reaction Ru(C2H5)Cp(CO)2* → Ru(C2H5)(CO)2* + (Cp)* on Ru(10-15) precovered with 11.8 H per nm², in-plane cell area 1.69 nm² by rev-vdW-DF2 (remark: the barrier may be too high, as the path starts above the reactants' lowest state; DFT didn't follow the whole path) → length of the breaking Ru-C bond in the transition state 2.19 angstrom, TS imaginary mode frequency with a frozen slab (absolute value) 66 cm^-1, net Bader charge on the adsorbate in the activated complex -0.86 e, zero-point energy contribution to the forward activation barrier -0.05 eV